{"formula": "Fm-3m Ag(110) on Pm-3m YbHg(110), fit 2", "xc": "r2SCAN+rVV10", "work of interfacial separation [J/m2]": 2.01, "shortest interatomic distance across the interface [Å]": 2.83, "Φ(film) − Φ(substrate) [eV]": 0.738}
{"formula": "Cm AlGa3N4 (010) [wurtzite (11-20)] covered by R-3m CdCl2 (0001)", "xc": "r2SCAN+rVV10", "work of interfacial separation [J/m2]": 0.243, "shortest interatomic distance across the interface [Å]": 2.98, "interfacial dipole energy [eV]": -0.205}
{"formula": "P63/mmc Ru(10-11) on R3c LiTaO3(11-20)", "xc": "r2SCAN+rVV10", "remark": "this method failed a lab check: work of separation", "work of interfacial separation [J/m2]": 1.82}
{"formula": "Fddd Sc2S3(001) on F-43m CdTe(110)", "xc": "r2SCAN+rVV10", "work of interfacial separation [J/m2]": 0.336, "shortest interatomic distance across the interface [Å]": 2.61, "interfacial dipole energy [eV]": -0.0887}
{"formula": "P63/mmc BN (0001) covered by I4/mmm NbPd3 (101)", "xc": "r2SCAN+rVV10", "remark": "this method failed a lab check: work of separation", "work of interfacial separation [J/m2]": 0.934}
{"formula": "Ta(110) on CaZrO3(001) (orthorhombic perovskite structure)", "xc": "r2SCAN+rVV10", "remark": "this method failed a lab check: a work of adhesion's change between two substrates", "work of separation (WoS) [J/m2]": 2.25, "min(W_sep, 2γ_metal) [J/m2]": 2.25, "wetting angle θ [°]": 102}
{"formula": "F-43m InAs (111)A covered by Fm-3m PbF2 (111), coincidence cell 3", "xc": "r2SCAN+rVV10", "work of interfacial separation [J/m2]": 0.737, "shortest interatomic distance across the interface [Å]": 2.25, "interfacial dipole energy [eV]": -0.592}
{"formula": "I4/mcm Cr5B3(101) on P-4m2 AlGaAs2(112) [zincblende (110)]", "xc": "r2SCAN+rVV10", "remark": "this method failed a lab check: work of separation", "work of interfacial separation [J/m2]": 2.58}